First-principles data

polar orthorhombic HfO2 (No. 29), La-on-Hf substitution adjacent to a Mg-on-Hf substitution, charge 0, spin 1/2, about C1 symmetry, nucleus: Hf with 7 O at 2.02 to 2.25 Å, 4.59 Å from the atom with the most spin / HSE06 (remark: the electron may be partly the host's own) / net spin on the atom (in its Voronoi cell) 0.002 electrons / net p spin on the atom (in its PAW sphere) 0.001 electrons / net d spin on the atom (in its PAW sphere) 0.001 electrons